Computed values

Formula; Symmetry; Case; Method; Remark; Energy of substitution [eV]
Zr2Ir3PtSi4; C222; Ti incorporated on the Zr sublattice, 1 out of 6; optB88-vdW; doubtful: it includes the strain energy of another functional's geometry; 1.22
Sc4CoAl3; P4/mmm; Ru incorporated on the Co sublattice, 1 out of 4; GGA-PBEsol; -; -0.63
Fe6Co3Pt4Ni3; Cmmm; Ir incorporated on the Co sublattice (next to 8 Fe and 4 Pt), 1 out of 6; GGA-PBEsol; -; 0.07
LuAuSi; P-6m2; Ga incorporated on the Si sublattice, 1 out of 8; GGA-PBEsol; -; -0.08
SrBi2ZrO6; R3; Ge incorporated on the Bi sublattice (site 2 of 2), 1 out of 8; MACE-MPA-0 (machine-learned potential); -; 0.10
HfZr7N8; C2/m; C substituting for N (site 4 of 4), 1 in 24; HSE06 hybrid DFT; -; 1.08
Ir2PdSn4; R-3m; Pb incorporated on the Sn sublattice (6-fold site), 1 out of 16; GGA-PBEsol; -; 0.67
half-Heusler VRuSb; -; Ir incorporated on the Ru sublattice, 1 out of 8; SCAN; doubtful: it includes the strain energy of another functional's geometry; -0.32
Ag3CuAl3; I4mm; Pb incorporated on the Ag sublattice (next to 4 Ag, 5 Al and 4 Cu), 1 out of 15; MACE-MPA-0 (machine-learned potential); -; 1.08
fluorite-type PtAl2; Fm-3m; Ti substituting for Pt, 1 in 8; PET-OMat-S (machine-learned potential); -; 4.33
La6Al7; R-3m; Gd incorporated on the La sublattice (16-fold site), 1 out of 12; GGA-PBEsol; -; 0.04
Ti6RuCo3Cu2; P4mm; Fe incorporated on the Ru sublattice, 1 out of 4; r2SCAN meta-GGA; doubtful; 1.22